Computed values

When K2AgP [Cmcm] is calculated with r2SCAN+rVV10 and r2SCAN, the strongest infrared line is 252 cm-1, the strongest infrared line's intensity is 216 km/mol, the total infrared intensity is 717 km/mol and the highest polar longitudinal frequency is 328 cm-1.